| crystal | space group | case | method | remark | isotropic ¹¹⁹Sn hyperfine coupling constant A_iso [MHz] | ¹¹⁹Sn dipolar hyperfine coupling T (A∥ = a_iso + 2T) [MHz] |
|---|---|---|---|---|---|---|
| rutile SnO2 | P42/mnm | Al on Sn's site next to Ta on Sn's site, charge +1, spin 1/2, about Cs symmetry, nucleus: Sn with 6 O at 2.01 to 2.21 Å, 2.21 Å from the atom with the most spin | DFT-HSE06 | the isotropic part lacks core polarization | 93.8 | 4.75 |